First-principles data

- hexagonal Na<sub>3</sub>As (space group P6<sub>3</sub>/mmc): r2SCAN + SOC (remark: The undoped crystal's own electrons and holes change the coefficient by 10 μV/K or more up to 10¹⁸ per cm³ at 600 K and up to 10¹⁹ at 900 K, and the second set's often at heavier doping and lower temperature too. Those values, of which some even have their sign reversed, hang on the gap, and on giving electrons and holes the same relaxation time. r2SCAN usually makes a gap too narrow. HSE06 gives these bands a gap of 0.66 eV) undoped conductivity σ along lattice vector a divided by scattering time τ at 300 K 1.4e-05 ×10¹⁸ per Ω m s, c-axis electrical conductivity per relaxation time σ/τ of the undoped material at 300 K 1.2e-05 ×10¹⁸ per Ω m s
- tetragonal Ti<sub>3</sub>Ir<sub>2</sub>Zn (space group P4/mmm): r2SCAN V<sub>zz</sub> at the Ir nucleus -12.9 ×10²¹ V/m², electric field gradient asymmetry η at the iridium nucleus 0.00, modulus of the iridium nuclear quadrupole coupling e²Qq/h 254 MHz, highest NQR transition frequency for Ir 127 MHz
- tetragonal Ba<sub>2</sub>AuZn<sub>3</sub>Sn<sub>4</sub> (space group P-4m2), recoil-free γ-ray resonance absorption by gold-197: r2SCAN quadrupolar splitting for Au -0.81 mm/s, V<sub>zz</sub> at the Au nucleus -7.66 ×10²¹ V/m², electric field gradient asymmetry η at the gold nucleus 0.00
- Ga2AlAsTe3 (space group Cm): r2SCAN+rVV10 and r2SCAN effective mass of the hole polaron 0.50 m_0
- triclinic Ba<sub>2</sub>YGaS<sub>5</sub> (space group P-1), hole-type charge carriers: r2SCAN + SOC Seebeck coefficient α for a doping density of 1e+21/cm³ at 300 K 53 uV/K
- tetragonal IrAuZn (space group P4/nmm), recoil-free γ-ray resonance absorption by iridium-193: r2SCAN quadrupolar splitting for Ir 0.22 mm/s, V<sub>zz</sub> at the Ir nucleus 1.44 ×10²¹ V/m², electric field gradient asymmetry η at the iridium nucleus 0.00
- monoclinic BeSiAsP (space group Cc), V<sub>Be</sub> center: HSE06 (remark: further charges may be stable) (2+/0) thermodynamic transition level above the valence band edge 0.10 eV, (2+/0) thermodynamic transition level below the conduction band edge 1.61 eV, (0/1-) thermodynamic transition level above the valence band edge 0.51 eV, (0/1-) thermodynamic transition level below the conduction band edge 1.20 eV
- CuAu-ordered GaSb<sub>0.5</sub>As<sub>0.5</sub> (space group P-4m2), Sb<sub>Ga</sub> center: DD-RSH-CAM (remark: further charges may be stable) (2+/1+) thermodynamic transition level above the valence band edge 0.29 eV, (2+/1+) thermodynamic transition level below the conduction band edge 0.40 eV, (1+/0) thermodynamic transition level above the valence band edge 0.48 eV, (1+/0) thermodynamic transition level below the conduction band edge 0.21 eV
- tetragonal CrCo<sub>3</sub> (space group I4/mmm): r2SCAN Curie–Weiss temperature -71 K, spin-wave stiffness 2550 meV Å², exchange stiffness coefficient 29 pJ/m
- orthorhombic MnAlGe (space group Amm2): r2SCAN + SOC μ<sub>orb</sub> of Mn (spins ∥ c) 0.020 μ_B, manganese orbital moment m<sub>orb</sub> for S ∥ a 0.020 μ_B
- La2RhIrB2N2 (space group P-4m2): r2SCAN modulus of the boron nuclear quadrupole coupling e²Qq/h 1.34 MHz, highest NQR transition frequency for B 0.675 MHz
- WSi2N4 on Bi2Se3: r2SCAN+rVV10 with HSE06 band edges (remark: unreliable, as it has next to no gap) conduction-band offset (top layer minus the bottom layer) 2.504 eV